r²SCAN predicts that Ir<sub>2</sub>AuSi<sub>4</sub> in R-3m, rhombohedral has a mean Bader effective charge Q<sub>B</sub> of Ir of -2.04 e, a mean Bader effective charge Q<sub>B</sub> of Au of -0.48 e and a mean Bader effective charge Q<sub>B</sub> of Si of 1.14 e. r²SCAN gives Sr2Pt4AgSi3 in P-4m2 a mean Bader effective charge Q<sub>B</sub> of Sr of 1.44 e, a mean Bader effective charge Q<sub>B</sub> of Pt of -1.30 e, a mean Bader effective charge Q<sub>B</sub> of Ag of -0.03 e and a mean Bader effective charge Q<sub>B</sub> of Si of 0.78 e. r²SCAN predicts that YRh<sub>3</sub>Sn<sub>2</sub> in P6mm, hexagonal has a mean Bader effective charge Q<sub>B</sub> of Y of 1.76 e, a mean Bader effective charge Q<sub>B</sub> of Rh of -0.87 e and a mean Bader effective charge Q<sub>B</sub> of Sn of 0.42 e. r2SCAN+rVV10 predicts that Cs<sub>2</sub>Au<sub>2</sub>SnS<sub>4</sub> in Fddd, orthorhombic has a mean Bader effective charge Q<sub>B</sub> of Cs of 0.82 e, a mean Bader effective charge Q<sub>B</sub> of Au of 0.04 e, a mean Bader effective charge Q<sub>B</sub> of Sn of 1.52 e and a mean Bader effective charge Q<sub>B</sub> of S of -0.81 e.